DFT results

orthorhombic Ga2 Pd5 Sr1 (space group Immm), neutral missing Sr atom, Sr-rich | r²SCAN | E_form: 3.55 eV
Ba4Ga2O7 (space group P21/c), neutral Ga vacancy, site 4e at 0.07 0.07 0.2, Ga-rich | r²SCAN | E_form: 6.86 eV
tetragonal Hf2 O6 Ti1 (space group P4₂/mnm), neutral missing Ti atom, Ti-rich | r²SCAN | E_form: 15.75 eV
Sc3Al (space group P63/mmc), neutral Sc vacancy, Sc-rich | r²SCAN | E_form: 1.61 eV
rhombohedral O16 Sr2 Ti7 (space group R-3), neutral missing O atom, 6c site (0, 0, 0.43), under O-rich conditions | r²SCAN | E_form: 3.39 eV
cubic Al1 Sc1 Y1 Zn1 (space group F-43m), neutral missing Zn atom, Zn-rich | r²SCAN | E_form: 1.39 eV
T-lanthanum cuprate (space group I4/mmm), neutral missing O atom, 4c site (0, 0.5, 0), under O-rich conditions | r²SCAN (remark: Another defect let the crystal relax to a form that is 3 meV per atom lower, so the crystal is unstable at 0 K, and these numbers are for the undistorted form) | E_form: 3.10 eV
rhombohedral Co3 S2 Sn2 (space group R-3m), neutral missing S atom, S-rich | r²SCAN | E_form: 2.60 eV
monoclinic Ba1 Co1 O8 P2 (space group C2/m), neutral missing Co atom, Co-rich | r2SCAN+U | E_form: 8.25 eV
A-site-ordered spinel CuInCr₄Se₈, neutral missing Cu atom, Cu-rich | r²SCAN | E_form: 0.76 eV
tetragonal Au4 Ti1 (space group I4/m), neutral missing Au atom, Au-rich | r²SCAN | E_form: 0.73 eV
hexagonal Al₄SiC₄, neutral missing C atom, 2b position, (x, y, z) = (1/3, 2/3, 0.98), C-rich chemical potential | r²SCAN | E_form: 2.86 eV
tetragonal lanthanum aluminate (space group I4/mcm), neutral missing O atom, 8h site at (0.23, 0.72, 0), O-rich conditions | r²SCAN | E_form: 6.71 eV
tetragonal Ag2 Ba1 Sn2 (space group I4/mmm), neutral missing Sn atom, Sn-rich | r²SCAN | E_form: 1.59 eV
orthorhombic Sb2 Si2 Tm5 (space group Cmce), neutral missing Sb atom, Sb-rich | r²SCAN | E_form: 3.92 eV
orthorhombic bismuth metasilicate (space group Cmc2₁), neutral missing O atom, 8b site (0.25, 0.49, 0.22), under O-rich conditions | r²SCAN | E_form: 3.83 eV